{"compound": "lanthanum yttrium oxide La3YO", "space_group": "Pm-3m, #221", "system": "external pressure of 2 GPa", "method": "LDA", "calculated band gap [eV]": 0.0}
{"compound": "Zr3SSeTe4", "space_group": "P3m1, #156", "system": "(0001)-plane biaxial strain: -2%", "method": "EV93", "calculated band gap [eV]": 0.0}